Simulation summary

Formula, Case, Functional, Minimum Ti–F bond length [Å], Largest bond length d(Ti–F) [Å], Shortest Ti–O bond length to the surface [Å], Maximum bond length r_max(Ti–O_surf) [Å], "Height along the surface normal, measured from the adsorbate-free slab's topmost heavy atom [Å]"
"hydroxylated monoclinic HfO2(-111), with 2.3 terminal OH and 2.3 bridging OH per nm²", "Ti atom (bonded to 4 F, and to 2 O of the surface) of intact adsorbed TiF4, coverage 0.76 per nm²", r2SCAN+rVV10, 1.78, 1.96, 2.00, 2.03, 0.7